Task: estimate the transition-state theory on r²SCAN+rVV10 result for the reaction [C4H7O]* + HfCp2Me2 → Me* + [C4H7O]Hf(C5H5)2Me* (HfCp2Me2 = bis(cyclopentadienyl)dimethylhafnium) at a full inhibitor layer of butanal (bound by butanal → C4H7O* + ½ H2; 3.8 per nm²), less one molecule per cell, on clean Ru(0001) surface (1.57 nm² supercell, gas pressure 10 Pa) (remark: not checked against measurements; from a constrained structure, not a true saddle; with estimated vibrations).
Answer: lg(A/s⁻¹) for the forward reaction of the adsorbed reactant, T = 250 °C 10.6 and lg(k/s⁻¹) for the reaction starting from the adsorbed state, 250 °C 10.3

Task: estimate the rev-vdW-DF2//r²SCAN+rVV10 result for the reaction [C4H10Si]H* + MoCl5 → [C4H10Si]MoCl4* + HCl at a full inhibitor layer of butylsilane (bound by SiH3(nBu) → SiC4H11* + ½ H2; 5.6 per nm²), less one molecule per cell, on TiN (100), bare (1.78 nm² periodic slab model) (remark: not checked against measurements; a lower path may exist; from a constrained structure, not a true saddle; other bonds change too; the adsorbed precursor is ionized, so this holds only at about one per cell; the true top may be higher).
Answer: barrier height measured from the adsorbed state 3.15 eV

Q: What does transition-state theory on rev-vdW-DF2//r²SCAN+rVV10 give for MoF6 adsorbed on a full inhibitor layer of ethanol (bound by EtOH → C2H5O* + ½ H2; 5.9 per nm²), less one molecule per cell, on clean Mo(110) surface (1.54 nm² supercell, gas pressure 10 Pa) (remark: not checked against measurements; the inhibitors move aside, over an unknown barrier; the reference layer relaxed to a lower form; with estimated vibrations)?
A: The log10 θ_mol,eq (fractional, non-reactive) at 400 °C is 0.0.

Task: estimate the r²SCAN+rVV10 result for the reaction Ru(tmm)(CO)3 → Ru(tmm)(CO)2* + CO (Ru(tmm)(CO)3 = tricarbonyl(trimethylenemethane)ruthenium) at a full inhibitor layer of 1,2-ethanedithiol (bound by ethanedithiol + NH2* → C2H5S2* + NH3; 3.4 per nm²) on NH₂/NH-terminated amorphous Si₃N₄ (4.3 NH₂/nm², 4.3 NH/nm²) (1.16 nm² periodic slab model) (remark: one patch of a glass that a learned potential made; the reference layer relaxed to a lower form; the slab has a lower form).
Answer: Bader atomic charge of the N atom taking part in the reaction, at the transition state -1.97 e, Bader atomic charge of the Ru atom taking part in the reaction, at the transition state 0.81 e and Bader atomic charge of the C atom taking part in the reaction, at the transition state 1.18 e

Task: estimate the rev-vdW-DF2//r²SCAN+rVV10 result for MoCl5 adsorbed on a full inhibitor layer of (dimethylamino)trimethylsilane (bound by SiMe3(NMe2) + F* → C2H6N* + SiC3H9F; 2.5 per nm²) on amorphous HfO₂ bearing 6.7 fluorine atoms per square nanometer (1.19 nm² periodic slab model) (remark: not checked against measurements; one patch of a glass that a learned potential made; the slab has a lower form).
Answer: non-dissociative adsorption energy (negative if bound) -0.79 eV

Q: What does transition-state theory on rev-vdW-DF2//r²SCAN+rVV10 give for the reaction MoH(C5H5)2* + H2 → MoH2(C5H5)2* + H* (with that H on an atom that held the fragment, and then MoC10H12 leaves to the gas) on amorphous SiO2 with 4.1 OH per nm², carrying the product of O-H* + MoCp2H2 → O-MoH(C5H5)2* + H2 (1.45 nm² cell, gas at 10 Pa) (remark: not checked against measurements; an approximate top, which may be no true saddle; an upper limit; one patch of a glass that a learned potential made; the precursor's own reaction is doubtful; the slab has a lower form)?
A: The log10(net TOF / s⁻¹) at 150 °C, without competing reactions is -10.0, the log10(net TOF / s⁻¹) at 250 °C, without competing reactions is -7.5, the log10(net TOF / s⁻¹) at 350 °C, without competing reactions is -5.7 and the log10(net TOF / s⁻¹) at 450 °C, without competing reactions is -4.4.

Task: estimate the optB88-vdW//r²SCAN+rVV10 result for the reaction Ru(tmm)(CO)3 → Ru(tmm)(CO)2* + CO* (Ru(tmm)(CO)3 = tricarbonyl(trimethylenemethane)ruthenium) on NiAl (110), bare (0.92 nm² periodic slab model) (remark: not checked against measurements).
Answer: adsorbed-product state energy with respect to the isolated reactants (with annealing of the surface) -1.62 eV

Task: estimate the r²SCAN+rVV10 result for the reaction RuCpEt(CO)2 → Ru(C5H5)Et(CO)* + CO* (RuCpEt(CO)2 = dicarbonyl(cyclopentadienyl)(ethyl)ruthenium) on disordered RuO₂ layer on Ru(0001), with 3.8 OH per nm² (a model of ruthenium's native oxide) (1.57 nm² periodic slab model) (remark: not checked against measurements; one patch of a glass that a learned potential made).
Answer: ΔEr for forming the adsorbed products from the non-interacting reactants -0.72 eV

Task: estimate the optB88-vdW//r²SCAN+rVV10 result for the reaction [C4H9S]* + SiH2I2 → I* + [C4H9S]SiH2I at a full inhibitor layer of butanethiol (bound by BuSH → C4H9S* + ½ H2; 6.1 per nm²) on clean W(110) surface (1.48 nm² periodic slab model) (remark: not checked against measurements).
Answer: reaction energy from the separated reactants to the separated products 0.43 eV

Task: estimate the optB88-vdW//r²SCAN+rVV10 result for the reaction [C8H17O3P]H* + Hf(NMe2)4 → [C8H17O3P]Hf(NMe2)3* + HNMe2 (Hf(NMe2)4 = tetrakis(dimethylamido)hafnium) at a full inhibitor layer of octylphosphonic acid (bound by OctPO3H2 → PC8H18O3* + ½ H2; 5.4 per nm²) on clean Cu(111) surface (1.48 nm² periodic slab model) (remark: not checked against measurements; from a constrained structure, not a true saddle).
Answer: ΔETS (vs. separated reactants) 9.09 eV and barrier height measured from the adsorbed state 9.84 eV

Q: What does ωB97M-V//r²SCAN+rVV10 give for the reaction Ru(acac)(CO)2* + H2 → RuH(CO)2* + Hacac on amorphous WO3 with 4.1 OH per nm² (a model of tungsten's native oxide), carrying the product of O-H* + Ru(acac)2(CO)2 → O-Ru(acac)(CO)2* + Hacac (1.46 nm² periodic slab model) (remark: not checked against measurements; one patch of a glass that a learned potential made; the precursor's own reaction is doubtful)?
A: The ΔEr for forming the adsorbed products from the non-interacting reactants is -0.12 eV, the reaction energy from the separated reactants to the separated products is 0.64 eV and the product desorption energy is 0.76 eV.

Task: estimate the transition-state theory on optB88-vdW//r²SCAN+rVV10 result for the reaction MoH(MeCp)(CO)(NO)* + H2 → MoH2(CO)(NO)* + MeCpH on Si(100)-(2×1), with one H on each dimer atom, carrying the product of Mo(MeCp)(CO)2(NO) → Mo(MeCp)(CO)(NO)* + CO (1.18 nm² supercell, gas pressure 10 Pa) (remark: not checked against measurements; other bonds change too).
Answer: Ea,des of the gaseous product at 250 °C (Arrhenius) 1.75 eV and 250 °C desorption rate constant of the gaseous product, as log10(k/s⁻¹) 1.2

Task: estimate the transition-state theory on optB88-vdW//r²SCAN+rVV10 result for the reaction O-H* + Hf(NMe2)4 → O-Hf(NMe2)3* + HNMe2 (Hf(NMe2)4 = tetrakis(dimethylamido)hafnium) at a full inhibitor layer of bis(dimethylamino)dimethylsilane (bound by SiMe2(NMe2)2 + H* → SiC4H12N* + C2H7N; 2.0 per nm²), less one molecule per cell, on amorphous MoO3 with 4.1 OH per nm² (a model of molybdenum's native oxide) (1.46 nm² cell, gas at 10 Pa) (remark: not checked against measurements; from a constrained structure, not a true saddle; its electronic state is in doubt; one patch of a glass that a learned potential made; with estimated vibrations).
Answer: log10(net TOF / s⁻¹) at 150 °C, without competing reactions 4.1, log10(net TOF / s⁻¹) at 250 °C, without competing reactions 4.1 and log10(net TOF / s⁻¹) at 350 °C, without competing reactions 4.0

Q: What does transition-state theory on HSE06-D3(BJ)//r²SCAN+rVV10 give for the reaction Ge-H* + Ru(tmm)(CO)3 → Ge-Ru(CO)3(tmm·H)* (Ru(tmm)(CO)3 = tricarbonyl(trimethylenemethane)ruthenium) on Ge(100)-(2×1) with H-Ge-Ge-H surface dimers (one H per dimer atom) (1.28 nm² supercell, gas pressure 10 Pa) (remark: r2SCAN+rVV10 missed its lab check on sticking probabilities)?
A: The log10(net TOF / s⁻¹) at 150 °C, without competing reactions is -12.2, the log10(net TOF / s⁻¹) at 250 °C, without competing reactions is -9.7, the log10(net TOF / s⁻¹) at 350 °C, without competing reactions is -8.0 and the log10(net TOF / s⁻¹) at 450 °C, without competing reactions is -6.8.

Task: estimate the transition-state theory on optB88-vdW//r²SCAN+rVV10 result for HfCl4 adsorbed on a full inhibitor layer of (dimethylamino)trimethylsilane (bound by SiMe3(NMe2) → SiC5H14N* + ½ H2; 2.0 per nm²), less one molecule per cell, on bare tetragonal W2N(001), of the β-Mo2N type (1.46 nm² cell) (remark: not checked against measurements; its electronic state is in doubt; the slab has a lower form; with estimated vibrations).
Answer: activation energy for molecular desorption from the Arrhenius equation at 250 °C 3.07 eV, common logarithm of k_des in s⁻¹ for the molecularly adsorbed species leaving intact at 150 °C -18.0, common logarithm of k_des in s⁻¹ for the molecularly adsorbed species leaving intact at 250 °C -11.0 and common logarithm of k_des in s⁻¹ for the molecularly adsorbed species leaving intact at 350 °C -6.3

Q: What does transition-state theory on HSE06-D3(BJ)//r²SCAN+rVV10 give for the reaction C8H11O2Si* + H* → C6H6 + C2H6O2Si* at a full inhibitor layer of trimethoxy(phenyl)silane (bound by SiPh(OMe)3 + H* → SiC8H11O2* + CH4O; 1.8 per nm²) on amorphous Al₂O₃ with 7.2 OH per 100 Å² of surface (1.11 nm² periodic slab model) (remark: r2SCAN+rVV10 missed its lab check on layers' densities and losses; one patch of a glass that a learned potential made; the slab has a lower form; with estimated vibrations)?
A: The log10(net TOF / s⁻¹) at 150 °C, without competing reactions is -6.8, the log10(net TOF / s⁻¹) at 250 °C, without competing reactions is -3.1, the log10(net TOF / s⁻¹) at 350 °C, without competing reactions is -0.6 and the log10(net TOF / s⁻¹) at 450 °C, without competing reactions is 1.3.

Q: What does r²SCAN+rVV10 give for the reaction Mo(NtBu)2(NMe2)* + H2 → MoH(NtBu)2* + HNMe2 (with further changes of bonds) on non-crystalline TiO₂ with 4.1 OH groups per square nanometre and Mo(=NtBu)2(NMe2) grafted onto O by dimethylamine elimination between Mo(=NtBu)2(NMe2)2 and a surface O-H group (1.46 nm² periodic slab model) (remark: not checked against measurements; one patch of a glass that a learned potential made; other bonds change too; the precursor's own reaction is doubtful)?
A: The barrier height measured from the adsorbed state is 0.47 eV, the ΔETS (vs. separated reactants) is 0.28 eV, the ΔEr for forming the adsorbed products from the non-interacting reactants is -0.64 eV, the reaction energy from the separated reactants to the separated products is 0.47 eV and the product desorption energy is 1.11 eV.

Q: What does transition-state theory on rev-vdW-DF2//r²SCAN+rVV10 give for the reaction HfCl4 → HfCl3* + Cl* at a full inhibitor layer of (dimethylamino)trimethylsilane (bound by SiMe3(NMe2) + H* → SiC3H9* + C2H7N; 2.8 per nm²), less one molecule per cell, on Co native oxide surface model: wurtzite CoO(0001), 5.7 OH/nm², all bridging (1.40 nm² supercell, gas pressure 10 Pa) (remark: not checked against measurements; the product can fall back, so it assumes a further step that takes 1 s; this method nearly closes the oxide's gap; with estimated vibrations)?
A: The log10(net TOF / s⁻¹) at 150 °C, without competing reactions is 1.2, the log10(net TOF / s⁻¹) at 250 °C, without competing reactions is 1.2 and the log10(net TOF / s⁻¹) at 350 °C, without competing reactions is 1.2.

Task: estimate the transition-state theory on rev-vdW-DF2//r²SCAN+rVV10 result for MoCl5 adsorbed on Si₀.₅Ge₀.₅(100)-(2×1):H (1 H per dimer atom) (1.22 nm² periodic slab model) (remark: not checked against measurements; one random arrangement of the alloy).
Answer: activation energy for molecular desorption from the Arrhenius equation at 250 °C 0.70 eV, common logarithm of k_des in s⁻¹ for the molecularly adsorbed species leaving intact at 150 °C 8.3, common logarithm of k_des in s⁻¹ for the molecularly adsorbed species leaving intact at 250 °C 9.9, common logarithm of k_des in s⁻¹ for the molecularly adsorbed species leaving intact at 350 °C 11.0 and common logarithm of k_des in s⁻¹ for the molecularly adsorbed species leaving intact at 450 °C 11.7